Calculated properties

rhombohedral ZrTi5CrN7 in R3m; PET-OMat-S (machine-learned potential); bulk modulus B 258 GPa
1T-PtS2; vdW-DF-cx; bulk modulus B 56 GPa
orthorhombic Cd3SiO in Imma; N12 (remark: doubtful: it includes the strain energy of another functional's geometry); E_f -0.07 eV per atom
monoclinic SnSb2O6 in C2/c, (001) plane strained biaxially by -2.4%, remaining dimensions unchanged; HSE06 hybrid DFT; theoretical bandgap energy 0.50 eV
trigonal Ru2TaP2 in P-3m1; optPBE-vdW; average volume per atom 15.2 Å³/atom
tetragonal NiFe3Cu4 in P-4m2; DFT (PBEsol); average volume per atom 11.2 Å³/atom
Ca4Ag3Ge in R-3m, at 3 GPa; PET-MAD-S 1.6 (machine-learned potential); average volume per atom 23.0 Å³/atom
tetragonal Ga2Hg2Sr in P4/nmm; MACE-MPA-0 (machine-learned potential); C44 4.67 GPa; Hill-averaged Poisson ratio 0.398; longitudinal wave speed c_L in a polycrystal 2.425 km/s; shear sound speed (polycrystalline) 0.998 km/s; elastic-constant Debye temperature T_D 115.2 K